* BaAu5In (R-3m): r²SCAN unscreened plasma energy of free electrons 2.38 eV, least unscreened plasma energy over polarisations 2.22 eV, lowest plasmon 9.73 eV, plasmonic quality −ε1/ε2 at 633 nm 0.60, sunlight absorbed by an opaque piece 37 %, daylight through a 10 nm film 32 %